We ran PET-OMAD-S (machine-learned potential) on orthorhombic Cs₂AgInBr₃Cl₃ (Cmmm) and found that its G_VRH is 10.47 GPa, its VRH Young's modulus is 27.24 GPa, its highest Γ-point phonon frequency of the simulation cell is 296.5 cm-1, its relative energy vs. Fmm2 ordering is 41.82 meV atom⁻¹, its ν (Hill average) is 0.300 and its longitudinal wave velocity of the polycrystalline aggregate is 2.858 km s⁻¹.